Simulation summary

crystal  symmetry  system  functional  remark  result
wurtzite aluminium nitride  P63mc  pair made of substitutional Ge on the Al site and substitutional Zr on the Al site, ground-state configuration in each charge state  HSE  the pair may not be bound; its two charges lie on unlike sites or axes; not checked against measurements  (+2/0) charge transition level above the VBM at -1.5% hydrostatic volume change 3.940 eV; (+2/0) charge transition level above the VBM at +1.5% hydrostatic volume change 3.830 eV; ε(+2/0) − E_VBM at -2% biaxial (001) strain 4.068 eV; ε(+2/0) − E_VBM at +2% biaxial (001) strain 3.684 eV; ε(+2/0) − E_VBM for the lowest-energy orientation under [100] uniaxial stress at -1% strain 3.921 eV; ε(+2/0) − E_VBM for the lowest-energy orientation under [100] uniaxial stress at +1% strain 3.846 eV
monoclinic hafnium dioxide  -  pair made of substitutional Sr on the Hf site and substitutional Ta on the Hf site, ground-state configuration in each charge state  HSE  the supercell may bias an open shell's anisotropy; its two charges lie on unlike sites or axes; not checked against measurements  (0/-1) charge transition level above the VBM at -1.5% hydrostatic volume change 0.938 eV; (0/-1) charge transition level above the VBM at +1.5% hydrostatic volume change 0.952 eV; ε(0/-1) − E_VBM at -2% biaxial (001) strain 1.049 eV; ε(0/-1) − E_VBM at +2% biaxial (001) strain 0.836 eV; (0/-1) charge transition level above the VBM at -1% strain under uniaxial stress along [100] 1.005 eV; (0/-1) charge transition level above the VBM at +1% strain under uniaxial stress along [100] 0.856 eV
cubic BAs  F-43m  Cu on B's site, in its lowest form at each charge  HSE  the spin is unsure; not checked against measurements  (0/-1) charge transition level above the VBM at -1.5% hydrostatic volume change 0.436 eV; (0/-1) charge transition level above the VBM at +1.5% hydrostatic volume change 0.437 eV; Ev-referenced 0/-1 charge-state transition energy at -2% biaxial strain in the (001) plane, most favourable orientation 0.424 eV; Ev-referenced 0/-1 charge-state transition energy at +2% biaxial strain in the (001) plane, most favourable orientation 0.174 eV; ε(0/-1) − E_VBM for the lowest-energy orientation under [110] uniaxial stress at +1% strain 0.416 eV
wurtzite gallium(III) nitride  P63mc  pair made of substitutional Ca on the Ga site and substitutional Mg on the Ga site, ground-state configuration in each charge state  HSE  not checked against measurements  (0/-1) charge transition level above the VBM at -1.5% hydrostatic volume change 0.398 eV; (0/-1) charge transition level above the VBM at +1.5% hydrostatic volume change 0.410 eV; ε(0/-1) − E_VBM at -2% biaxial (001) strain 0.336 eV; ε(0/-1) − E_VBM at +2% biaxial (001) strain 0.340 eV; ε(0/-1) − E_VBM for the lowest-energy orientation under [100] uniaxial stress at -1% strain 0.359 eV; ε(0/-1) − E_VBM for the lowest-energy orientation under [100] uniaxial stress at +1% strain 0.383 eV
MgO  Fm-3m  Re on Mg's site, in its lowest form at each charge  HSE  the supercell may bias an open shell's anisotropy; not checked against measurements  (+2/+1) charge transition level above the VBM at -1.5% hydrostatic volume change 3.595 eV; (+2/+1) charge transition level above the VBM at +1.5% hydrostatic volume change 3.672 eV; Ev-referenced +2/+1 charge-state transition energy at -2% biaxial strain in the (001) plane, most favourable orientation 3.510 eV; Ev-referenced +2/+1 charge-state transition energy at +2% biaxial strain in the (001) plane, most favourable orientation 3.655 eV; ε(+2/+1) − E_VBM for the lowest-energy orientation under [110] uniaxial stress at -1% strain 3.581 eV; ε(+2/+1) − E_VBM for the lowest-energy orientation under [110] uniaxial stress at +1% strain 3.595 eV
A-lanthanum(III) oxide  -  pair made of substitutional F on the O site and substitutional Sr on the La site, ground-state configuration in each charge state  HSE  the pair may not be bound; its two charges lie on unlike sites or axes; not checked against measurements  (0/-2) charge transition level above the VBM at -1.5% hydrostatic volume change 5.183 eV; (0/-2) charge transition level above the VBM at +1.5% hydrostatic volume change 5.146 eV; ε(0/-2) − E_VBM at -2% biaxial (001) strain 5.177 eV; ε(0/-2) − E_VBM at +2% biaxial (001) strain 5.029 eV; ε(0/-2) − E_VBM for the lowest-energy orientation under [100] uniaxial stress at -1% strain 5.138 eV; ε(0/-2) − E_VBM for the lowest-energy orientation under [100] uniaxial stress at +1% strain 5.148 eV
θ-aluminium oxide  C2/m  pair made of substitutional Mg on the Al site and substitutional N on the O site, ground-state configuration in each charge state  HSE  the pair may not be bound; the supercell may bias an open shell's anisotropy; not checked against measurements  (0/-1) charge transition level above the VBM at -1.5% hydrostatic volume change 1.922 eV; (0/-1) charge transition level above the VBM at +1.5% hydrostatic volume change 1.938 eV; ε(0/-1) − E_VBM at +2% biaxial (001) strain 2.192 eV; (0/-1) charge transition level above the VBM at -1% strain under uniaxial stress along [100] 1.815 eV; (0/-1) charge transition level above the VBM at +1% strain under uniaxial stress along [100] 2.041 eV
beta-gallia  C2/m  pair made of substitutional Fe on the Ga site and substitutional Mg on the Ga site, ground-state configuration in each charge state  HSE  the supercell may bias an open shell's anisotropy; not checked against measurements  (0/-1) charge transition level above the VBM at -1.5% hydrostatic volume change 1.238 eV; (0/-1) charge transition level above the VBM at +1.5% hydrostatic volume change 1.129 eV; ε(0/-1) − E_VBM at -2% biaxial (001) strain 1.279 eV; ε(0/-1) − E_VBM at +2% biaxial (001) strain 1.009 eV; (0/-1) charge transition level above the VBM at -1% strain under uniaxial stress along [100] 1.164 eV; (0/-1) charge transition level above the VBM at +1% strain under uniaxial stress along [100] 1.202 eV